DFT results

When the reaction WCl5* + AlH3Cl* → WHCl5* + AlH2Cl* on W(110) is calculated with r²SCAN+rVV10//rev-vdW-DF2 (remark: the same calculation in rev-vdW-DF2 missed its lab check; the path's real top is probably higher; only an estimate, as no saddle converged; the top lies below the separated reactants or products), the activation barrier from the separately adsorbed reactants is 0.93 eV.

We ran optB88-vdW//rev-vdW-DF2 on the step in which adsorbed MoI4 and adsorbed SiI3 react to give adsorbed MoI3 and adsorbed SiI4 on Si-terminated Mo5Si3(110) (remark: the same calculation in rev-vdW-DF2 missed its lab check; close to its periodic image, so may depend on the cell's size; the saddle is only one stage's, and another may be higher; a much lower path may exist; DFT didn't follow the whole path) and found that its activation barrier from the separately adsorbed reactants is 2.02 eV.

When the step MoO2I2* + Si* → MoO2I* + SiI* on Mo(321) with a preadsorbed Si coverage of 5.4 nm⁻² (1.11 nm² cell) is calculated with rev-vdW-DF2 (remark: this method missed its lab check on clean surfaces' barriers; it may split as it lands), the activation barrier from the separately adsorbed reactants is 0.76 eV.

We ran rev-vdW-DF2 on Al(CH3)3Cl(a) + Rh(CO)2(a) → Al(CH3)2Cl(a) + Rh(CH3)(CO)2(a) on a Rh(100) surface (remark: this method missed its lab check; the path may rise further; a lower minimum lies just before the saddle; only an estimate, as no saddle converged; further bonds break past the saddle) and found that its activation barrier from the separately adsorbed reactants is 0.32 eV.